Computed values

Y₄Pd₃Ga (Pmm2) by DFT (r2SCAN) => unscreened free-carrier plasma energy ħω_p 3.24 eV, minimum principal-axis bare plasma energy ħω_p,min 2.03 eV, position of the lowest plasmon resonance 12.18 eV, plasmonic quality factor −ε1/ε2 at 633 nm 0.28, total solar absorptance of an opaque surface 41 %, visible light transmission (VLT) through a 10 nm film 33 %
K5PtAuO2 (P4/mmm) by r2SCAN+rVV10 => dNN(Pt–O) 2.04 angstrom, dNN(K–O) 2.49 angstrom, dNN(K–Au) 3.70 angstrom
YCu₄P₃ (P4/nmm) by DFT (r2SCAN) => formation energy -0.51 eV/atom
TaMo₃ (Cmmm) by DFT (r2SCAN) => Ta 5d PDOS per atom integrated over occupied states 3.9, mean energy of the filled tantalum 5d states measured from the Fermi level -2.42 eV, Mo 4d PDOS per atom integrated over occupied states 5.2, mean energy of the filled molybdenum 4d states measured from the Fermi level -2.55 eV